According to r2SCAN meta-GGA, P diffusion along the (10-11)[1-210] symmetric tilt grain boundary in hcp Ru (remark: this method missed its lab check) has a segregation energy from its most stable site in bulk Ru (negative if bound) of -1.13 eV.